We ran r2SCAN on the Ge2InPd7(103) surface [No. 139] and found that its surface energy σ is 1.27 J/m^2.
We ran r2SCAN on the (100) surface of Fe2Pt3 [Fdd2] (remark: on (100), with the saddle 0.57 eV below the gas) and found that its DFT-r2SCAN reaction barrier for H2S dissociation starting from the free molecule and clean surface is 0.00 eV.
We ran a learned potential, on slabs that it relaxed and DFT didn't on Mg3WN4 [Pmn21] and found that its area-weighted surface energy of the Wulff shape (MLIP-relaxed slabs, no DFT relaxation) is 1.52 J/m^2, its Wulff area fraction of the main facet family from slabs relaxed with a machine-learning potential but not with DFT is 46 %, its flatness of the Wulff construction from slabs optimized with a machine-learned interatomic potential and not with DFT is 1.229, its elongation of the Wulff construction from slabs optimized with a machine learning interatomic potential but not with DFT is 1.27 and its ECS sphericity from MLFF-relaxed slabs without DFT relaxation is 0.86.
We ran HSE06 on CoNbO8Sr4 [No. 65] and found that its calculated bandgap energy is 3.74 eV.
When Ni10Sb6Sr [No. 62] is calculated with r2SCAN, the magnetization M is 0.00 μ_B/atom.
When the oxygen interstitial (O(i)) in GaN2Ti4 [No. 63] is calculated with r2SCAN, the binding energy of a single interstitial O atom is 3.00 eV, the V(host + one O atom) − V(host) is 8.2 Å³ and the net cell magnetic moment change ΔM for one added O atom is 0.00 Bohr magnetons.
When B2W3 [No. 127] is calculated with r2SCAN, the E_f is -0.28 eV/atom.
When HoSbTe3 [No. 166] is calculated with r2SCAN+D4, the average volume per atom is 34.0 Å³ per atom.